Calculated properties

Pt2Cu3Ag3 (R-3m), 2 + 2 superlattice
functional: r2SCAN
electronic density of states near the Fermi level (within about 0.4 eV): 0.343 states/eV per atom

1T-VSeS, 1 + 1 superlattice
functional: HSE06+D3(BJ)
electronic density of states near the Fermi level (within about 0.4 eV): 0.460 states/eV per atom

Nb5V5Cr2 (Pmmm), 1 + 1 superlattice
functional: AM05
electronic density of states near the Fermi level (within about 0.4 eV): 1.303 states/eV per atom

ZrTiSi (Pma2), 2 + 2 superlattice
functional: HSE06
electronic density of states near the Fermi level (within about 0.4 eV): 0.605 states/eV per atom

SmBiO2Br2 (P4mm), 1 + 1 superlattice
functional: OFR2
remark: doubtful: the average over energy may be far from the value at the Fermi level itself, and can even change the other way
electronic density of states near the Fermi level (within about 0.4 eV): 0.781 states/eV per atom

lautite (CuAsS) (Pnma)
functional: AM05
electronic density of states near the Fermi level (within about 0.4 eV): 0.075 states/eV per atom

ordered Sr0.5Ca0.5MgCu2 (P4/mmm), 2 + 2 superlattice
functional: PBEsol+D3
electronic density of states near the Fermi level (within about 0.4 eV): 0.430 states/eV per atom

CuAgAs2S2 (Pmc21), 1 + 1 superlattice
functional: PBEsol
electronic density of states near the Fermi level (within about 0.4 eV): 0.115 states/eV per atom

ordered Pd2Al1.5Ga1.5 (P2/c), 2 + 2 superlattice
functional: SOGGA
remark: doubtful
electronic density of states near the Fermi level (within about 0.4 eV): 0.268 states/eV per atom

MnCoNi2 (P4/mmm)
functional: TM
electronic density of states near the Fermi level (within about 0.4 eV): 1.161 states/eV per atom
spin polarisation in the vicinity of the Fermi level: 15.69 %
maximum spin magnetic moment on a single atom: 2.903 Bohr magnetons

Pt6SnPb (R-3m), 2 + 2 superlattice
functional: PBEsol
electronic density of states near the Fermi level (within about 0.4 eV): 0.342 states/eV per atom

ScCuSi (Pnma)
functional: PBEsol
electronic density of states near the Fermi level (within about 0.4 eV): 0.437 states/eV per atom

Mg4Ru2CuAg (P4/mmm), 2 + 2 superlattice
functional: HSE12s
electronic density of states near the Fermi level (within about 0.4 eV): 0.336 states/eV per atom

VMoC2 (P3m1), 4 + 4 superlattice
functional: LDA
electronic density of states near the Fermi level (within about 0.4 eV): 0.601 states/eV per atom
maximum spin magnetic moment on a single atom: 0.001 Bohr magnetons

ordered PtPdNiAl0.5Ga0.5 (Pmmm), 2 + 2 superlattice
functional: PBEsol
electronic density of states near the Fermi level (within about 0.4 eV): 0.875 states/eV per atom
spin polarisation in the vicinity of the Fermi level: -19.41 %
maximum spin magnetic moment on a single atom: 0.360 Bohr magnetons

Zr2Ir3Ni3 (Pmmm)
functional: optPBE-vdW
electronic density of states near the Fermi level (within about 0.4 eV): 0.819 states/eV per atom

TaSi2 (Pnma)
functional: optB86b-vdW
electronic density of states near the Fermi level (within about 0.4 eV): 0.431 states/eV per atom

CdSe (P63/mmc)
functional: LDA
electronic density of states near the Fermi level (within about 0.4 eV): 0.156 states/eV per atom

rock-salt InAs (Fm-3m)
functional: HSE12
electronic density of states near the Fermi level (within about 0.4 eV): 0.410 states/eV per atom

Mg4PdPtCu6 (R-3m), 1 + 1 superlattice
functional: MN12-SX
electronic density of states near the Fermi level (within about 0.4 eV): 0.218 states/eV per atom

CaLaCu2Si2Ge2 (Amm2), 1 + 1 superlattice
functional: r2SCAN
electronic density of states near the Fermi level (within about 0.4 eV): 0.303 states/eV per atom

HfW2N (P4/nmm)
functional: PBEsol
electronic density of states near the Fermi level (within about 0.4 eV): 0.509 states/eV per atom

AgAuIn4 (P-3m1), 2 + 2 superlattice
functional: r2SCAN
electronic density of states near the Fermi level (within about 0.4 eV): 0.342 states/eV per atom

HfMn2AsP (Pmmn), 2 + 2 superlattice
functional: r2SCAN
electronic density of states near the Fermi level (within about 0.4 eV): 0.753 states/eV per atom

ordered ZrIr2Sn0.5Si0.5 (Amm2), 1 + 1 superlattice
functional: vdW-DF-cx
electronic density of states near the Fermi level (within about 0.4 eV): 0.561 states/eV per atom

UCuSn (P63/mmc)
functional: rVV10
electronic density of states near the Fermi level (within about 0.4 eV): 1.310 states/eV per atom
spin polarisation in the vicinity of the Fermi level: 37.55 %
maximum spin magnetic moment on a single atom: 2.127 Bohr magnetons

Fe3CuBi2Sb2Te4 (P1), 2 + 2 superlattice
functional: HSE06
remark: not the ground state
electronic density of states near the Fermi level (within about 0.4 eV): 0.111 states/eV per atom
spin polarisation in the vicinity of the Fermi level: -43.50 %
maximum spin magnetic moment on a single atom: 2.971 Bohr magnetons

SrMg2Ge2 (I4/mmm)
functional: r2SCAN
electronic density of states near the Fermi level (within about 0.4 eV): 0.286 states/eV per atom

ordered Ba0.5Sr0.5AuP (Pmm2), 2 + 2 superlattice
functional: r²SCAN+SOC
electronic density of states near the Fermi level (within about 0.4 eV): 0.200 states/eV per atom

Cu3In (I4/mmm)
functional: PBEsol+SOC
electronic density of states near the Fermi level (within about 0.4 eV): 0.285 states/eV per atom

ordered Ti3Ta0.5Nb0.5 (Pmm2), 1 + 1 superlattice
functional: LDA
electronic density of states near the Fermi level (within about 0.4 eV): 1.414 states/eV per atom

TaTiSi2 (P21/m), 4 + 4 superlattice
functional: MS-B86bl
electronic density of states near the Fermi level (within about 0.4 eV): 0.490 states/eV per atom